DFT results

Ta(NMe2)5 adsorbed on hydroxylated α-Al2O3(0001), with 15.3 bridging OH per nm², coverage 0.73 per nm², intact | rev-vdW-DF2//r2SCAN+rVV10 (remark: not checked against measurements) | adsorption energy (negative if bound): -0.76 eV
MoOCl4-adsorbed α-cristobalite SiO2 (101) surface, 4.9 single silanol groups/nm², coverage 0.61 per nm², intact | RPA+rSE@PBEsol//r2SCAN+rVV10 (remark: not checked against measurements) | adsorption energy (negative if bound): -0.96 eV
Ru(EtCp)2 adsorbed on Ru(10-15) precovered with 1.2 (EtCp) per nm², 1.69 nm² cell | RPBE//rev-vdW-DF2 (remark: the same calculation in rev-vdW-DF2 missed its lab check on clean surfaces; an adsorbed state may be short-lived) | adsorption energy (negative if bound): 0.87 eV | change in adsorption energy from the clean surface (positive if weaker): 0.57 eV
pyridine adsorbed on Si(111), with one CH3 on each top Si atom, coverage 0.87 per nm², intact | r2SCAN+rVV10 (remark: not checked against measurements) | adsorption energy (negative if bound): -0.34 eV
Hf(NEtMe)4 adsorbed on bare Mo(110), coverage 0.65 per nm², intact | rev-vdW-DF2 (remark: the same calculation in r2SCAN+rVV10 missed its lab check) | adsorption energy (negative if bound): -3.26 eV
acetylacetone (enol) adsorbed on hydroxylated monoclinic HfO2(-111), with 2.3 terminal OH and 2.3 bridging OH per nm², coverage 0.76 per nm², intact | ωB97M-V//r2SCAN+rVV10 (remark: not checked against measurements; at best metastable, as a reacted form is lower in r2SCAN+rVV10; a bond of the surface opens) | adsorption energy (negative if bound): -1.68 eV
Ni(acac)2 adsorbed on Al/Ni-terminated NiAl(110) precovered with 7.3 CH3 per nm², 1.64 nm² cell, acac: acetylacetonate | r2SCAN+rVV10//rev-vdW-DF2 (remark: the same calculation in rev-vdW-DF2 missed its lab check on clean surfaces) | adsorption energy (negative if bound): -1.12 eV
CH3 adsorbed on Al/Rh-terminated RhAl(110) precovered with 7.9 CH3 per nm², 1.01 nm² cell | RPBE//rev-vdW-DF2 (remark: the same calculation in rev-vdW-DF2 missed its lab check on clean surfaces) | adsorption energy (negative if bound): 0.10 eV | change in adsorption energy from the clean surface (positive if weaker): 1.46 eV
adsorbed WF6 on a bare β-Ga2O3 (010) surface, coverage 0.73 per nm², intact | RPBE-D3//r2SCAN+rVV10 (remark: not checked against measurements; the surface is metastable, as it has a lower form; at best metastable, as a reacted form is lower in r2SCAN+rVV10; a bond of the surface opens) | adsorption energy (negative if bound): -1.50 eV
CO/Ge(100) adsorption system, bare p(2×2) substrate with buckled dimers, coverage 0.78 per nm², intact | RPA@PBEsol//r2SCAN+rVV10 (remark: this method missed its lab check) | adsorption energy (negative if bound): -0.23 eV
Si(nPr)Cl3 adsorbed on TiN(111), with a full layer of O in the places of the next N, and H on one O in three, coverage 1.08 per nm², intact | r2SCAN+rVV10 (remark: not checked against measurements; an idealized termination) | adsorption energy (negative if bound): -0.76 eV
CH3C(CH2)CH3(ads) on RuAl(100) with Al termination | optB88-vdW//rev-vdW-DF2 (remark: the same calculation in rev-vdW-DF2 missed its lab check) | adsorption energy (negative if bound): -0.92 eV | formation energy (against CH4(g) and H2(g)): 2.34 eV
C2H6 adsorption on clean P4_2/mnm TiO2(110), coverage 0.87 per nm², intact | rev-vdW-DF2//r2SCAN+rVV10 (remark: depends on the slab's thickness) | adsorption energy (negative if bound): -0.36 eV
SiH4 on the Si-terminated tetragonal MoSi2(112) surface at an initial Mo coverage of 19.4 atoms/nm², 1.24 nm² cell | rev-vdW-DF2 (remark: this method missed its lab check on clean surfaces; the surface itself rearranges; it may split as it lands) | adsorption energy (negative if bound): -2.49 eV
AlMe2Cl adsorbed on diamond(100)-(2×1), with one H on each dimer atom, coverage 0.99 per nm², intact | CCSD(T)-corrected RPA+rSE//r2SCAN+rVV10 (remark: not checked against measurements; the cluster correction is less sure than usual; counts from the monomer, though the vapour can be largely dimers) | adsorption energy (negative if bound): -0.39 eV
tricarbonyl(2,3-dimethylbutadiene)ruthenium adsorbed on amorphous Si3N4 with 4.3 NH2 and 4.3 NH per nm², coverage 0.86 per nm², intact | r2SCAN+rVV10 (remark: not checked against measurements; one small patch, and a learned potential made the glass; the surface is metastable, as it has a lower form) | adsorption energy (negative if bound): -0.74 eV